DFT results

reaction Ru(C6H6)(chd)* → Ru(cyclo[CCHCHCHCHCH])(chd)* + H* on Al/Ru-terminated RuAl(110), chd: 1,3-cyclohexadiene by RPBE//rev-vdW-DF2 (remark: this method puts whole depositions too far uphill; an adsorbate's ring lies on the surface, and has nearly left its metal) -> surface reaction energy ΔE, each adsorbate in its own cell -1.54 eV
HCHO* → CH2* + O* step on ruthenium(0001) carrying 1.9 preadsorbed 1,3-cyclohexadiene (chd) molecules per nm², 1.59 nm² cell, chd: 1,3-cyclohexadiene by rev-vdW-DF2 (remark: not checked against measurements) -> surface reaction energy ΔE, each adsorbate in its own cell -1.10 eV